Calculated properties

With GFN1-xTB (tight binding), we obtain for B7N6Sb in I-4m2 a density of states within about 0.4 eV of the Fermi level of 0.089 states/eV per atom.
Calculations on NiAl (nickel monoaluminide) in P-3m1 with PBEsol yield a density of 5.624 g/cm³, a mean distance to the nearest neighbour of 2.406 Å, a lattice constant a of 2.719 Å, a lattice constant c of 7.904 Å and a mean distance from the Ni site to its 12 nearest neighbours of 2.582 Å. Experimentally, NiAl (B2, Pm-3m) has a density of 5.9 g/cm³.
With r2SCAN, we obtain for ordered In0.25Ga0.75P in P3m1 a formation energy of -0.44 eV per atom.
With PBEsol+U, we obtain for KLaZr2O6 in P4/mmm (remark: without LO-TO splitting) a highest zone-center phonon frequency of 754 cm⁻¹.